crystal	symmetry	system	method	result
Zr8NiPtGa2	P422	-	DFT-HSE06	average volume per atom 19.9 A^3/atom
cobalt metagermanate (CoGeO3)	R32	no spin	DFT-r2SCAN	density of states within about 0.4 eV of the Fermi energy 0.749 states/eV per atom; E − E(FM start) 1259 meV per Co atom
Ba2MgBi2	Cmc21	-0.8% uniaxial strain along [010]	DFT-PBEsol	me* 0.09 m_e
Ti6CSb	R-3	-	HISS	density of states within about 0.2 eV of the Fermi energy 0.326 states/eV per atom